Computed values

Q: What does HSE06@PBE give for KI (potassium iodide) (P63/mmc, #194)?
A: The calculated VBM–CBM gap is 4.66 eV.
In the lab, KI (Fm-3m) shows a band gap of 6.3 eV (direct).

Task: estimate the LDA result for Rb4S4Se (P-43m, #215) (strained +3% in shear between [110] and [001]).
Answer: calculated VBM–CBM gap 1.39 eV

Task: estimate the LDA result for 4H-ZnS (P63mc) (+1.2% biaxial strain in the (0001) plane).
Answer: calculated VBM–CBM gap 2.30 eV
As measured, unstrained ZnS (4H, P63mc) has a band gap of 3.85 eV.

Q: What does HSE06@PBE give for K2S3 (potassium sulfide) (Cmc21, #36) ((001) biaxial strain, ε = +1.5%)?
A: The calculated VBM–CBM gap is 2.32 eV.

Task: estimate the HSE06 result for SrCdOsO4 (strontium cadmium osmium oxide) (I4mm, #107).
Answer: calculated VBM–CBM gap 0.00 eV

Task: estimate the HSE06@PBE result for AgF4P (Cmmm, #65).
Answer: calculated VBM–CBM gap 2.45 eV

Q: What does HSE06@PBE give for S5SeSn6 (P-3m1, #164) (remark: doubtful: the gap is so narrow that the bands may be crossed or inverted)?
A: The calculated VBM–CBM gap is 0.14 eV.

Q: What does r2SCAN give for ordered Cd0.25Mg0.75O (P-4m2, #115)?
A: The calculated VBM–CBM gap is 2.25 eV.

Q: What does PW91 give for the Rb-Fe-Bi compound RbFe2Bi2 (I4/mmm, #139) (antiferromagnetic order between adjacent (001) planes)?
A: The calculated VBM–CBM gap is 0.00 eV.

Q: What does PBE give for Ga3As2Sb (P3m1) (-1% biaxial strain in the (0001) plane)?
A: The calculated VBM–CBM gap is 0.00 eV.

Task: estimate the PBEsol+D3 result for ordered LiBr0.5Cl0.5 (Fd-3m, #227).
Answer: calculated VBM–CBM gap 5.07 eV

Q: What does optB88-vdW give for CCaN2 (R-3m, #166)?
A: The calculated VBM–CBM gap is 3.52 eV.

Q: What does HSE06 give for GaAlSbBi (P3m1) (+1.5% biaxial strain in the (0001) plane, other dimensions held)?
A: The calculated VBM–CBM gap is 0.00 eV.

Q: What does PBE+D3(BJ) give for ordered HfSe0.75S1.25 (Cm, #8) (ordering with Cm symmetry, 50% of pairs unlike)?
A: The calculated VBM–CBM gap is 0.58 eV.

Task: estimate the PBEsol result for As3H2NaO9 (P-1, #2).
Answer: calculated VBM–CBM gap 2.80 eV

Task: estimate the TASK result for CaWO4 (I41/a).
Answer: calculated VBM–CBM gap 4.95 eV

Q: What does HSE06 give for MoS3SeSn (P3m1, #156)?
A: The calculated VBM–CBM gap is 0.00 eV.

Task: estimate the HSE06 result for TiO2 (P42/nmc).
Answer: calculated VBM–CBM gap 3.97 eV
Experiment gives TiO2 (tetragonal) a band gap of 3.05 eV.

Task: estimate the r2SCAN result for ordered Ba0.5Sr0.5TiO3 (P4/mmm, #123) (cell parameters taken from BaSrHf2O6).
Answer: calculated VBM–CBM gap 1.90 eV
Measurements on Ba0.5Sr0.5TiO3 (alloy, Pm-3m) find an optical gap of 3.2 eV (film, spin-coated at 8000 rpm on Si(100), annealed 850 C, reflectance Tauc plot).

Q: What does PBE give for CN2Ta2Ti (P-3m1, #164)?
A: The calculated VBM–CBM gap is 0.00 eV.

Task: estimate the PBE result for AsB2GaN2 (P3m1, #156) (external pressure of 10 GPa).
Answer: calculated VBM–CBM gap 0.00 eV

Task: estimate the B3LYP result for NaSr2Ta3O10 (sodium strontium tantalum oxide) (P4/mmm, #123) (cell parameters taken from NaCa2Ta3O10).
Answer: calculated VBM–CBM gap 3.87 eV

Task: estimate the LDA+SOC result for CaAgAs (P-62m) (-0.8% biaxial strain in the (0001) plane) (remark: doubtful: so small a gap may close between the k-points).
Answer: calculated VBM–CBM gap 0.08 eV

Q: What does HSE06@PBE give for GeSi2N4 (Cc) (-2.25% biaxial strain in the (001) plane, other dimensions held)?
A: The calculated VBM–CBM gap is 5.25 eV.